First-principles data

nadorite (PbSbO2Cl) / r2SCAN, of the electrons alone, at long wavelengths / refractive index 2.278 / Δn 0.107; vs lab value: refractive index = 2.35 (nadorite, single crystal, at 671 nm, lithium light)
AgAl2PSe2 (I-4m2, #119) / r2SCAN+rVV10 / net spin moment 0.0 μB per atom